[ωB97M-V/SMD//B3LYP-D4 with no outer waters] [Co(C₂H₃N₃)(OH)(H₂O)₄]²⁺ in aqueous solution, octahedral, singlet, ligand bound by 1 ring N, protonated at ring N; ligand, in any protonation state: 1,2,4-triazole: Co–N(ring) Wiberg bond index = 0.44, WBI(Co–OH) = 0.61, minimum cobalt–water Wiberg bond index = 0.24, greatest Co–O_w Wiberg index among the water ligands = 0.36